First-principles data

tetragonal IrNi$_{2}$Rh (P4mm, tetragonal) was studied in PBEsol, where its DOS near E$_{F}$ (about ±0.4 eV) equals 1.564 states/eV per atom, its spin polarization ratio near the Fermi energy equals -7.35 % and its highest spin magnetic moment among all atomic sites equals 0.270 Bohr magnetons. Within r2SCAN, a Pd-on-Co substitution (PdCo) in rhombohedral CoIrLa$_{6}$ (R-3, rhombohedral) (substitution level 1/4) is found to have a DOS near E$_{F}$ (about ±0.4 eV) of 1.097 states/eV per atom. rhombohedral Mn$_{2}$SiY (R3m, rhombohedral) was studied in LDA, where its DOS near E$_{F}$ (about ±0.4 eV) equals 0.839 states/eV per atom. Within HSE06, B substituting for C (site 6 of 6) in Ge3Si5C6 (P1) (1 in 12) is found to have a DOS near E$_{F}$ (about ±0.4 eV) of 0.019 states/eV per atom. Within r2SCAN, neutral C on the Si site (CSi) (site 4 of 4) in monoclinic C$_{3}$Si$_{2}$Ta (Cm, monoclinic) (36 atoms per supercell) is found to have a DOS near E$_{F}$ (about ±0.4 eV) of 0.223 states/eV per atom. A Be-on-Pt substitution (BePt) in moncheite (PtTe$_{2}$) (substitution level 1/9) was studied in r2SCAN, where its DOS near E$_{F}$ (about ±0.4 eV) equals 0.335 states/eV per atom. cubic Cs$_{2}$F$_{6}$NaW (Fm-3m, cubic) was studied in r2SCAN-L (remark: doubtful: the average over energy may be far from the value at the Fermi level itself, and can even change the other way), where its DOS near E$_{F}$ (about ±0.4 eV) equals 0.839 states/eV per atom. Within r2SCAN, a Pb-on-W substitution (PbW) in hexagonal CW (substitution level 1/18) is found to have a DOS near E$_{F}$ (about ±0.4 eV) of 0.185 states/eV per atom. Within rVV10, V substituting for Pt in PtTe (R-3m) (1 in 14) is found to have a DOS near E$_{F}$ (about ±0.4 eV) of 0.542 states/eV per atom. A neutral Cu vacancy (site 1 of 3) in Ti5Cu3Al2 (P3m1) (40-atom cell) was studied in HSE06, where its DOS near E$_{F}$ (about ±0.4 eV) equals 0.541 states/eV per atom. monoclinic La$_{4}$SbSe$_{2}$Sn (P2/m, monoclinic) was studied in optPBE-vdW (remark: doubtful), where its DOS near E$_{F}$ (about ±0.4 eV) equals 0.391 states/eV per atom. A neutral He interstitial in YPdAs (P4/nmm) (24-atom cell) was studied in HSE06, where its DOS near E$_{F}$ (about ±0.4 eV) equals 0.050 states/eV per atom. Within TM, a neutral vacant Zn site (VZn) in trigonal Ag$_{2}$BaSrZn$_{2}$ (P-3m1, trigonal) (24 atoms per supercell) is found to have a DOS near E$_{F}$ (about ±0.4 eV) of 0.669 states/eV per atom. monoclinic MoSi$_{2}$WZr$_{2}$ (C2/m, monoclinic) was studied in BLYP, where its DOS near E$_{F}$ (about ±0.4 eV) equals 0.536 states/eV per atom. Within r2SCAN, neutral C on the Si site (CSi) (site 1 of 3) in tetragonal C$_{5}$GeSi$_{6}$ (P-4m2, tetragonal) (48 atoms per supercell) (remark: doubtful: the cells may differ in a second way, such as a distortion that only some of them made, so their differences needn't come from the stated change) is found to have a DOS near E$_{F}$ (about ±0.4 eV) of 0.086 states/eV per atom. Within BEEF-vdW, a Ni-on-Cu substitution (NiCu) in hexagonal BaCuSn (P6$_{3}$/mmc, hexagonal) (substitution level 1/8) is found to have a DOS near E$_{F}$ (about ±0.4 eV) of 0.749 states/eV per atom.